Simulation summary

According to DFT-r2SCAN, orthorhombic Sc₅Ni₂In₄ (Pbam) has a net magnetization of 0.00 Bohr magnetons per atom.

At the DFT-r2SCAN level, tetragonal CrPd₂Cu (P4/mmm) shows a log-log slope of magnetic moment versus volume of 0.47 and an inverse volume compressibility of 158 GPa.